With LDA, we obtain for monoclinic ZrTi2GeO8 (P2) (+1.5% [010] uniaxial strain) an average electron effective mass of 0.90 m_e.
Calculations on tetragonal vanadium niobium oxide (VNbO4) (I-4m2) (-1.5% [001] uniaxial strain) with PBE yield a net spin moment of 0.31 μB per atom.
With PBEsol, we obtain for monoclinic GeSi2C3 (C2/m) an average DOS within approximately ±0.4 eV of the Fermi level of 0.175 states/eV per atom.
Calculations on trigonal Ag-Cu-Al compound AgCuAl (P3m1) with r2SCAN yield an average DOS within approximately ±0.2 eV of the Fermi level of 0.293 states/eV per atom and a mean carrier speed at the Fermi energy of 9.555 10⁵ m/s.
Calculations on trigonal In3GaSe3S (P3m1) (+1.5% (0001) biaxial strain) with PBE+D3(BJ) yield a lattice parameter a of 3.988 Å, a length of lattice vector c of 16.15 Å, a mass per unit volume of 5.099 g/cm^3, a ⟨d_NN⟩ of 2.600 Å, a shortest In nearest-neighbour distance of 2.558 Å and a d_max from In to its first coordination shell of 2.790 Å.
With LDA, we obtain for tetragonal MgGe2Sn3O6 (P4mm) a cell volume per atom of 15.6 Å³ per atom.
Calculations on Li4CoF7 (F-43m) with PBEsol yield a cell volume per atom of 12.2 Å³ per atom.
Calculations on Hf2ZrTiO8 (Pm) (+3% biaxial strain in the (001) plane) with MACE-MPA-0 (machine-learned potential) yield a cell volume per atom of 11.8 Å³ per atom.